GaZrSe (P4/nmm, #129) by r²SCAN -> rigidity modulus 47.2 GPa, Young's modulus E 123 GPa, Poisson's coefficient ν 0.31, volumetric mass density 6.85 g/cc, bulk modulus 105 GPa, universal anisotropy index (5G_V/G$_{R}$ + K$_{V}$/K$_{R}$ − 6) 3.5